compound & space group & method & shear elastic modulus [GPa] & Young's modulus [GPa] & ν & mass density [g/cm^3] & bulk modulus [GPa] & universal elastic anisotropy (A$_U$) \\
\hline
Ca$_6$Mg$_2$O & Fm-3m, no. 225 & DFT-r2SCAN & 13.4 & 35.0 & 0.30 & 1.89 & 29.7 & 5.7 \\
C$_3$H$_5$ClN$_2$O & P2$_1$/c, no. 14 & r2SCAN+rVV10 & 6.6 & 17.5 & 0.34 & 1.65 & 17.1 & 3.2 \\
Cu$_6$MgO$_8$ & Fm-3m, no. 225 & DFT-r2SCAN & 39.5 & 109 & 0.38 & 4.86 & 149 & 0.02 \\
CuInHfTe2Se & Cmcm & r2SCAN+rVV10 & 28.3 & 68.9 & 0.22 & 7.60 & 40.0 & 0.48 \\
Y$_2$CoIr$_3$Ga$_4$ & P-4m2, no. 115 & DFT-r2SCAN & 30.8 & 86.1 & 0.40 & 10.4 & 141 & 0.36 \\
Ti$_6$Ge$_2$Si & P-62m, no. 189 & DFT-r2SCAN & 83.7 & 210 & 0.25 & 5.29 & 141 & 0.29 \\
BaCaSn2 & Cmcm & DFT-r2SCAN & 23.0 & 56.6 & 0.23 & 5.03 & 33.5 & 0.55 \\
La6ZnSb2 & P-62m & r2SCAN+rVV10 & 23.4 & 60.2 & 0.28 & 6.48 & 46.6 & 0.18 \\
BiGaSe & P3m1, no. 156 & r2SCAN+rVV10 & 14.4 & 37.5 & 0.30 & 7.09 & 28.0 & 6.2 \\
C2H5LiO2 & Pbca & r2SCAN+rVV10 & 8.5 & 22.4 & 0.31 & 1.45 & 19.1 & 0.92 \\
LaMnGe$_3$ & I4mm, no. 107 & DFT-r2SCAN & 36.7 & 94.2 & 0.28 & 6.78 & 71.9 & 0.03 \\
Ca$_2$Ir$_3$O$_8$ & C2/m, no. 12 & DFT-r2SCAN & 43.9 & 119 & 0.36 & 7.71 & 133 & 0.89 \\
SrNiC$_2$ & Amm2, no. 38 & DFT-r2SCAN & 71.9 & 176 & 0.23 & 5.04 & 103 & 0.61 \\
AuIn & Cmcm, no. 63 & DFT-r2SCAN & 19.3 & 53.8 & 0.39 & 12.3 & 78.5 & 4.0 \\
MgInF$_3$ & Pm-3m, no. 221 & DFT-r2SCAN & 38.7 & 99.7 & 0.29 & 4.82 & 78.3 & 0.06 \\
Sr2CaUO6 & P21/c & DFT-r2SCAN & 51.6 & 134 & 0.30 & 5.98 & 109 & 0.09 \\